We ran DFT-LDA on L12 TiAl₃ (+1% uniaxial strain along [110]) and found that its DOS within ~0.2 eV of EF is 0.582 states/eV per atom, its mean Fermi velocity ⟨vF⟩ is 5.214 10⁵ m/s, its strain-induced change in total energy is 0.938 meV per atom and its uniaxial stress σ (positive in tension) is 1.964 GPa.
When BaSr (P6₃/mmc, No. 194) is calculated with HSE, the DOS within ~0.2 eV of EF is 1.169 states/eV per atom.
When Au₂AgBi₃In₂ (C222, No. 21) is calculated with optB88-vdW, the DOS within ~0.2 eV of EF is 0.388 states/eV per atom.
We ran rev-vdW-DF2 on Fe₇Al₂ (P3̄m1, No. 164) (at 3 GPa) and found that its DOS within ~0.2 eV of EF is 0.866 states/eV per atom, its spin polarisation of the electronic states near the Fermi level is -20.36 % and its maximum spin magnetic moment on a single atom is 2.324 μB.
When Ti₃Rh (Fm3̄m, No. 225) is calculated with DFT-LDA (remark: not the ground state), the DOS within ~0.2 eV of EF is 1.518 states/eV per atom, the mean Fermi velocity ⟨vF⟩ is 3.139 10⁵ m/s and the maximum spin magnetic moment on a single atom is 0.000 μB.
We ran GGA-PBEsol on ZrMo₃C₂N₂ (Pmmm, No. 47) (on the lattice of ZrNb3C2N2) and found that its DOS within ~0.2 eV of EF is 0.686 states/eV per atom.
We ran r²SCAN on Ni8Sn (I4/mmm) (+3% biaxial strain in the (001) plane) and found that its DOS within ~0.2 eV of EF is 1.139 states/eV per atom, its spin polarisation of the electronic states near the Fermi level is -67.20 %, its maximum spin magnetic moment on a single atom is 0.663 μB, its strain-induced change in total energy is 13.97 meV per atom and its average in-plane stress (σxx + σyy)/2 (tensile > 0) is 5.943 GPa.
When La₂CuAl₇ (P4mm, No. 99) is calculated with r²SCAN (remark: doubtful: the average over energy may be far from the value at the Fermi level itself, and can even change the other way), the DOS within ~0.2 eV of EF is 0.361 states/eV per atom.
We ran WC on hexagonal InFeO₃ (remark: not the ground state) and found that its DOS within ~0.2 eV of EF is 0.597 states/eV per atom, its spin polarisation of the electronic states near the Fermi level is 29.30 % and its maximum spin magnetic moment on a single atom is 3.517 μB.
When HfAg₅ (P4/mmm, No. 123) (+2% biaxial strain in the (001) plane, other dimensions held) is calculated with r²SCAN+SOC, the DOS within ~0.2 eV of EF is 0.566 states/eV per atom, the strain-induced change in total energy is 9.392 meV per atom and the average in-plane stress (σxx + σyy)/2 (tensile > 0) is 3.853 GPa.
We ran HSE03 on In₄LaY (F4̄3m, No. 216) and found that its DOS within ~0.2 eV of EF is 0.401 states/eV per atom, its shear modulus (VRH average) is 30.06 GPa, its aggregate Young's modulus Y (VRH) is 77.41 GPa, its single-crystal elastic constant C11 is 109.7 GPa, its single-crystal elastic constant C12 is 36.33 GPa and its single-crystal elastic constant C44 is 26.30 GPa.
When LuPdSn (P6̄2m, No. 189) is calculated with r²SCAN, the DOS within ~0.2 eV of EF is 0.340 states/eV per atom.